Task: estimate the rev-vdW-DF2//r²SCAN+rVV10 result for the reaction O(surface) + F2(g) → 2 F(surface) + 1/2 O2(g) on F-modified m-ZrO₂(001) with 7.5 nm⁻² bridge-bonded F, after 2:1 F-for-O substitution of 1.9 O nm⁻² (surface unit cell of 1.07 nm²) (remark: not checked against measurements; a rebuilt layer, which a real surface needn't reach).
Answer: average reaction energy from zero to this coverage -4.58 eV